Simulation summary

Formula; Space group; System; Theory; Remark; Result
ZrTiNb2Si2; P4mm, no. 99; -; PET-MAD-S 1.6 (machine-learned potential); -; lowest zone-centre optic mode frequency (negative when imaginary) 130.2 cm-1
Sc2HfGa; P4/mmm, no. 123; -; SevenNet-l3i5 (machine-learned potential); -; lowest zone-centre optic mode frequency (negative when imaginary) 68.46 cm-1
W; Pm-3n; +2.4% biaxial strain in the (110) plane; MACE-MPA-0 (machine-learned potential); -; lowest zone-centre optic mode frequency (negative when imaginary) 63.71 cm-1
WMoNiAl; F-43m, no. 216; at the lattice parameters of TaMoNiAl; HSE06; -; lowest zone-centre optic mode frequency (negative when imaginary) 172.4 cm-1
SrCo2Ge2; I4/mmm, no. 139; -; HSEsol; -; lowest zone-centre optic mode frequency (negative when imaginary) 148.4 cm-1
PTeSe; C2/m, no. 12; -; PET-OMAD-S (machine-learned potential); -; lowest zone-centre optic mode frequency (negative when imaginary) -47.87 cm-1
LiRh2NiC; P4/mmm, no. 123; at the lattice parameters of MgRh2NiC; MACE-MPA-0 (machine-learned potential); -; lowest zone-centre optic mode frequency (negative when imaginary) 79.38 cm-1
LiAg2SbS4; I-4; +1% uniaxial strain along [110]; PET-OMat-S (machine-learned potential); -; lowest zone-centre optic mode frequency (negative when imaginary) 31.19 cm-1
W4SeTe7; Cm, no. 8; -; rVV10; -; lowest zone-centre optic mode frequency (negative when imaginary) 20.60 cm-1
LaYCuZn; F-43m; -; AM05; -; lowest zone-centre optic mode frequency (negative when imaginary) 67.02 cm-1
InAl2NP2; I-4m2, no. 119; [100]–[001] shear strain: +2.25%; PBEsol; -; "lowest zone-centre optic mode frequency (negative when imaginary) 78.42 cm-1; average κ_L at 300 K 12.74 W/(m K); phonon thermal conductivity κ_ph in the plane normal to c at 300 K 15.82 W/(m K); average lattice thermal conductivity of the isotopically pure crystal at 300 K 12.76 W/(m K)"
Al2Te2BrI; Cm, no. 8; -; rVV10; -; lowest zone-centre optic mode frequency (negative when imaginary) 33.79 cm-1
Mn6SiGe2; P-62m, no. 189; -; MACE-MPA-0 (machine-learned potential); doubtful: it relaxed to a cell whose proportions differ from the given one's by over 8%; lowest zone-centre optic mode frequency (negative when imaginary) 112.5 cm-1
MgTe; F-43m; +1% uniaxial strain along [110]; PBEsol; -; "lowest zone-centre optic mode frequency (negative when imaginary) 236.2 cm-1; average κ_L at 300 K 11.29 W/(m K); average lattice thermal conductivity of the isotopically pure crystal at 300 K 11.64 W/(m K)"
Rb2AuCuSe2; C2/m, no. 12; -; r2SCAN; -; "lowest zone-centre optic mode frequency (negative when imaginary) 25.76 cm-1; average electronic part of the relative permittivity 4.434; direction-averaged n(0) 2.106"
NiAs-type SnCu; P6_3/mmc, no. 194; [0001]–[11-20] shear strain: +3%; r2SCAN; -; lowest zone-centre optic mode frequency (negative when imaginary) 100.5 cm-1
Ba2LaRuO6; R-3, no. 148; biaxially strained by +0.75% in the (0001) plane; SevenNet-0 (machine-learned potential); not the ground state; lowest zone-centre optic mode frequency (negative when imaginary) 47.55 cm-1
α-GeSe; Pnma; -1% biaxial strain in the (001) plane; r2SCAN+rVV10; -; lowest zone-centre optic mode frequency (negative when imaginary) 35.72 cm-1
Hg2SnSiAs4; I-4, no. 82; biaxially strained by +2% in the (001) plane; SG4; -; lowest zone-centre optic mode frequency (negative when imaginary) 19.66 cm-1
Ba4Zr3PbO12; Im-3m, no. 229; ε_[111] = -1.6%, uniaxial; PBEsol; -; lowest zone-centre optic mode frequency (negative when imaginary) -50.02 cm-1
Ta3CuZn2; P4/mmm, no. 123; -; PET-OMat-S (machine-learned potential); -; lowest zone-centre optic mode frequency (negative when imaginary) 76.09 cm-1
Hf2ZrS2Se4; C2/m, no. 12; biaxially strained by -2% in the (001) plane; rVV10; -; lowest zone-centre optic mode frequency (negative when imaginary) 40.86 cm-1
AuInAt4; I-4; -; PBEsol; -; lowest zone-centre optic mode frequency (negative when imaginary) 16.06 cm-1
B3GaP4; P3m1; -; SevenNet-0 (machine-learned potential); -; lowest zone-centre optic mode frequency (negative when imaginary) 87.13 cm-1
CaBi2O6; P-31m, no. 162; biaxially strained by -1% in the (0001) plane; PBEsol; -; lowest zone-centre optic mode frequency (negative when imaginary) 70.74 cm-1
AgCuHgGeTe4; I-4, no. 82; -; r2SCAN; -; lowest zone-centre optic mode frequency (negative when imaginary) 27.52 cm-1
GaAl3N3P; Cm; +3% biaxial strain in the (010) plane; r2SCAN; -; lowest zone-centre optic mode frequency (negative when imaginary) 145.3 cm-1
LaAg4Zn2; I4/mmm; -; PET-OMat-S (machine-learned potential); -; lowest zone-centre optic mode frequency (negative when imaginary) 47.14 cm-1
LaBiGa2O6; R3, no. 146; -; HSE06; -; lowest zone-centre optic mode frequency (negative when imaginary) 85.16 cm-1
Ga4AsSb3; P3m1, no. 156; -; r2SCAN; -; lowest zone-centre optic mode frequency (negative when imaginary) 39.57 cm-1
Nb4WMo3; P4/mmm, no. 123; -; PBEsol; -; "lowest zone-centre optic mode frequency (negative when imaginary) 61.22 cm-1; phonon-limited in-plane resistivity ρ_ab at 300 K 4.291 μΩ cm; phonon-induced electrical resistivity in the c direction at 300 K 4.936 μΩ cm; dimensionless electron–phonon coupling λ_el-ph 0.276; electron mean free path λ (300 K) 15.62 nm"
hafnium triselenide; P2_1/m, no. 11; uniaxial [010] strain of +1.5%, laterally clamped; rVV10; -; lowest zone-centre optic mode frequency (negative when imaginary) 40.60 cm-1